{"formula": "stishovite (silicon(IV) oxide)", "case": "v_Si^{0}, 24-atom host supercell", "xc": "GGA-PBE", "remark": "doubtful: the moment doesn't fit the electron count, so bands are partly filled on this k-mesh", "M_tot per cell [μB]": 3.489, "maximum spin magnetic moment on a single atom [μB]": 0.541}
{"formula": "GaAlSb2", "sg": "R3m", "case": "(11-20) surface, 6.6 Å film", "xc": "PET-OMAD-S (machine-learned potential)", "surface energy γ [J/m^2]": 0.6}